Calculated properties

Task: estimate the r²SCAN result for Li2Ca2Ta3O10 (space group I4/mmm).
Answer: net magnetic moment 0.00 μB per atom

Task: estimate the r²SCAN result for Ca₂Cl₂O₂(001) (space group C2/m, no. 12).
Answer: surface energy 0.03 J/m²

Task: estimate the PBEsol, with the gap widened to HSE06's result for Ga₂SiTe (space group P-4m2, no. 115) (carriers: electrons).
Answer: electronic permittivity with the gap widened to HSE06's 12.6 and static permittivity with the gap widened to HSE06's 14.5

Task: estimate the LDA result for Mg5Ga2 (space group Ibam).
Answer: bulk modulus 51 GPa

In the lab, TiSi2 (Fddd) shows a formation enthalpy of -42.9 kcal/mol (298 K).
Task: estimate the GGA-PBEsol result for C54 titanium disilicide (space group Fddd, no. 70).
Answer: formation energy -0.67 eV per atom

Task: estimate the r²SCAN+rVV10 result for O₇Si₂SrZr (space group P2₁/c, no. 14).
Answer: formation energy -3.39 eV per atom

Task: estimate the r²SCAN result for Li₂Se₃Sn(010) (space group Cc, no. 9) (remark: perhaps lowered by a distortion).
Answer: surface energy 0.36 J/m²

Q: What does r²SCAN give for As₄BeSi₂Zn (space group I-4, no. 82)?
A: The density is 4.42 g/cm³, the energy above competing phases is 9 meV/atom and the cohesive energy is 3.53 eV/atom.

Q: What does r²SCAN+U give for Ba₂MnO₇Si₂ (space group P-42₁m, no. 113)?
A: The net magnetic moment is 0.00 μB per atom.

Task: estimate the r²SCAN+rVV10 result for AsIrLa (space group I4₁md, no. 109).
Answer: density 10.26 g/cm³, energy above competing phases 66 meV/atom, cohesive energy 6.12 eV/atom and states at Fermi level 0.51 per eV per atom

Q: What does r²SCAN give for MgNb2O6 (space group Pbcn)?
A: The share of the positive part of the expansion at 300 K that modes with a negative Grüneisen parameter cancel, by r2SCAN is 1 %, the mean linear thermal expansion at 300 K in the full quasi-harmonic approximation by r2SCAN is 6.4 10⁻⁶/K and the thermoelastic relaxation strength at 300 K by r2SCAN is 5.73 parts per thousand.

Task: estimate the r²SCAN, Reuss's bound at 300 K result for AlNi₂Y₂ (space group Immm, no. 71).
Answer: Reuss bulk modulus at 300 K by r2SCAN 90.8 GPa

Q: What does r²SCAN, from the optical spectrum give for LaMg2Bi2 (space group P-3m1)?
A: The plasma energy of the free electrons is 3.13 eV.

Q: What does Boltzmann equation in r²SCAN+U give for CuF₂O₃W (space group P2₁/m, no. 11) (remark: without scattering by spins)?
A: The ratio of the lattice thermal conductivity in r2SCAN+U at 300 K in the best direction to that in the worst is 1.99, the lattice thermal conductivity in r2SCAN+U at 300 K in the worst direction is 2.23 W/(m K) and the mean lattice thermal conductivity at 300 K by the Boltzmann equation in r2SCAN+U is 3.14 W/(m K).

Task: estimate the LDA result for P₂Rh₃ (space group P-4m2, no. 115).
Answer: formation energy -0.75 eV per atom

Q: What does r²SCAN give for Fe₂Ga₃Mn₄ (space group P-3m1, no. 164)?
A: The calculated band gap is 0.00 eV.

Q: What does G0W0@r²SCAN give for bcc iron (start: r²SCAN)?
A: The quasiparticle weight Z at the Fermi level by G0W0 from r2SCAN is 0.64, the narrowing of the bands at the Fermi level by G0W0 from r2SCAN is 12 % and the occupied bandwidth by G0W0 from r2SCAN is 9.04 eV.

Q: What does HSEsol give for Ba₄In₆O₁₃ (space group Iba2, no. 45)?
A: The calculated band gap is 1.68 eV.

Q: What does G0W0@r²SCAN (with r²SCAN's spin-orbit coupling added) give for tetragonal barium molybdate?
A: The calculated least direct gap by G0W0 with spin-orbit coupling is 6.60 eV and the calculated excess of the least direct gap over the band gap by G0W0 with spin-orbit coupling is 0.00 eV.

Q: What does HSE give for MgO₆Pt₃ (space group Cmmm, no. 65)?
A: The calculated band gap is 1.33 eV.

Q: What does an independent-particle absorption spectrum (r²SCAN+rVV10, shifted to G0W0's gap) give for Be₂Se₃Zn (space group Cc, no. 9)?
A: The Abbe number is 25.7, the long-wave birefringence by independent particles is 0.016, the spread of the onset of absorption between polarisations is 0.05 eV, the long-wave refractive index by independent particles is 2.33, the electronic permittivity by independent particles is 5.42 and the calculated height of the onset of absorption above the band gap is 0.62 eV.

Q: What does r²SCAN give for Co3Ga2Ge (space group Cmmm)?
A: The root-mean-square Fermi velocity is 6.30 10⁵ m/s, the plasma frequency along a is 5.73 eV, the plasma frequency along b is 5.17 eV and the plasma frequency along c is 5.62 eV.

Q: What does r²SCAN give for Li2BaSiTe4 (space group I-42m)?
A: The density is 4.49 g/cm³, the energy above competing phases is -25 meV/atom and the cohesive energy is 3.43 eV/atom.

In experiments on PtGe2 (Pnnm), the resistivity is 28.2 μΩ cm.
Q: What does the Boltzmann equation for a metal (on r²SCAN's electron-phonon coupling, with PBEsol's spin-orbit correction) give for platinum digermanide (PtGe₂) (space group Pnnm, no. 58)?
A: The mean free path of electrons at 300 K in r2SCAN, with any correction for spin-orbit coupling is 6.9 nm, the phonon-limited resistivity at 300 K is 31.24 μΩ cm, the resistivity at 300 K of a square wire 8 nm wide in r2SCAN, with any correction for spin-orbit coupling is 35.3 μΩ cm, the Drude lifetime of the electrons at 300 K in r2SCAN, with any correction for spin-orbit coupling is 10.1 fs, the ratio of the highest to the lowest resistivity by direction in r2SCAN, with any correction for spin-orbit coupling is 2.26 and the phonon-limited resistivity at 300 K along the best direction in r2SCAN, with any correction for spin-orbit coupling is 21.14 μΩ cm.